Q: What does r2SCAN with spin–orbit coupling give for holes in BaAg2SnTeS3 in P1 (remark: The undoped crystal's own electrons and holes change the coefficient by 10 μV/K or more up to 10¹⁸ per cm³ at 900 K, and the second set's often at heavier doping and lower temperature too. Those values hang on the gap, and on giving electrons and holes the same relaxation time. r2SCAN usually makes a gap too narrow. HSE06 gives these bands a gap of 1.31 eV)?
A: The thermopower S with 1e+18 carriers/cm³ at 900 K is 466 μV/K, the thermopower S with 1e+19 carriers/cm³ at 900 K is 356 μV/K and the thermopower S with 1e+20 carriers/cm³ at 900 K is 174 μV/K.

Task: estimate the r2SCAN with spin–orbit coupling result for CB electrons in Sr(IO₃)₂·H₂O in C2/c, #15.
Answer: thermopower S with 1e+18 carriers/cm³ at 900 K -729 μV/K, thermopower S with 1e+19 carriers/cm³ at 900 K -531 μV/K, thermopower S with 1e+20 carriers/cm³ at 900 K -334 μV/K and thermopower S with 1e+21 carriers/cm³ at 900 K -144 μV/K

Task: estimate the HSE06 with spin–orbit coupling result for electrons in K3(B12H12)I in R-3m.
Answer: thermopower S with 1e+18 carriers/cm³ at 900 K -530 μV/K, thermopower S with 1e+19 carriers/cm³ at 900 K -333 μV/K and thermopower S with 1e+20 carriers/cm³ at 900 K -153 μV/K

Task: estimate the HSE06 with spin–orbit coupling result for CB electrons in KIO₄ in I4₁/a, #88.
Answer: thermopower S with 1e+18 carriers/cm³ at 900 K -594 μV/K, thermopower S with 1e+19 carriers/cm³ at 900 K -396 μV/K, thermopower S with 1e+20 carriers/cm³ at 900 K -207 μV/K and thermopower S with 1e+21 carriers/cm³ at 900 K -67 μV/K